Task: estimate the DFT (r2SCAN) result for GaNi₁₄Sb in P4/mmm (remark: the magnetic order is undecided).
Answer: total magnetic moment per atom 0.49 μB per atom

Task: estimate the DFT (r2SCAN) result for V2S3 in P6322.
Answer: total magnetic moment per atom 0.20 μB per atom

Q: What does DFT (r2SCAN) give for N₈YZr₅ in Pmn2₁?
A: The total magnetic moment per atom is 0.00 μB per atom.

Q: What does DFT (r2SCAN) give for CuMo₆N₂Zn₃ in R32?
A: The total magnetic moment per atom is 0.00 μB per atom.